{"compound": "HfSi5CGe5", "space_group": "P3m1", "method": "vdW-DF3-opt1", "DOS within ~0.4 eV of EF [states/eV per atom]": 0.306}
{"compound": "NbS2", "space_group": "P63/mmc", "system": "-3% uniaxial strain along [11-20]", "method": "OFR2", "DOS within ~0.4 eV of EF [states/eV per atom]": 0.575}
{"compound": "TaHfSe₄", "space_group": "P3̄m1", "method": "r²SCAN+rVV10+SOC", "DOS within ~0.4 eV of EF [states/eV per atom]": 0.339}
{"compound": "SnGe5", "space_group": "P21/m", "method": "GGA-PBEsol", "DOS within ~0.4 eV of EF [states/eV per atom]": 0.071}
{"compound": "Cu₂LaSrGe₁₂", "space_group": "I4/mmm", "method": "GAM", "DOS within ~0.4 eV of EF [states/eV per atom]": 0.438}
{"compound": "Al₆PSb₅", "space_group": "Pmmm", "system": "pressure: 6 GPa", "method": "LDA", "DOS within ~0.4 eV of EF [states/eV per atom]": 0.458}
{"compound": "Bi₃Sn₂Au₆Sb", "space_group": "Amm2", "method": "MVS", "DOS within ~0.4 eV of EF [states/eV per atom]": 0.421}
{"compound": "GaHf₄Se₈", "space_group": "F4̄3m", "method": "TPSS", "DOS within ~0.4 eV of EF [states/eV per atom]": 0.437}
{"compound": "orthorhombic Cr₂B", "system": "(001)-plane biaxial strain: +1.2%", "method": "HSE06", "DOS within ~0.4 eV of EF [states/eV per atom]": 0.475, "strain energy [meV atom⁻¹]": 5.787, "mean in-plane stress σ∥ (positive = tensile) [GPa]": 8.383}
{"compound": "MnF3", "space_group": "Pm-3m", "system": "no spin", "method": "GGA-PBEsol", "DOS within ~0.4 eV of EF [states/eV per atom]": 1.357, "E − EFM (FM-initialized reference) [meV per Mn atom]": 1788}
{"compound": "AmBi", "space_group": "R-3m", "method": "PBEsol+SOC", "DOS within ~0.4 eV of EF [states/eV per atom]": 2.072, "max. atomic spin moment ms [μ_B]": 6.056, "largest orbital moment magnitude on any atom [μ_B]": 1.005}
{"compound": "Ni₃Fe₂Ge", "space_group": "P3̄m1", "method": "r²SCAN", "remark": "doubtful: the cells may differ in a second way, such as a distortion that only some of them made, so their differences needn't come from the stated change", "DOS within ~0.4 eV of EF [states/eV per atom]": 0.623, "spin polarisation near the Fermi level [%]": -42.02, "max. atomic spin moment ms [μ_B]": 3.019}
{"compound": "Ru₁₂YB₆", "space_group": "R3̄m", "method": "GGA-PBEsol", "DOS within ~0.4 eV of EF [states/eV per atom]": 0.711}
{"compound": "Al₄NiCoRu₂", "space_group": "P4/mmm", "system": "P4/mmm-type order, 33% pairs of dissimilar atoms", "method": "GGA-PBEsol", "DOS within ~0.4 eV of EF [states/eV per atom]": 0.545, "ΔE relative to the P4/mmm ordered structure (100% unlike pairs) [meV atom⁻¹]": 30.04}
{"compound": "Fe5Co6In", "space_group": "Immm", "system": "+1.6% biaxial strain in the (001) plane", "method": "BEEF-vdW", "DOS within ~0.4 eV of EF [states/eV per atom]": 0.777, "spin polarisation near the Fermi level [%]": -58.68, "max. atomic spin moment ms [μ_B]": 2.805}
{"compound": "VWS3Se", "space_group": "P3m1", "method": "r²SCAN+D3(BJ)", "DOS within ~0.4 eV of EF [states/eV per atom]": 0.188, "spin polarisation near the Fermi level [%]": -43.23, "VRH shear modulus G [GPa]": 37.16, "Young's modulus (Voigt–Reuss–Hill average) [GPa]": 90.86, "C11 [GPa]": 210.0, "C12 [GPa]": 51.27}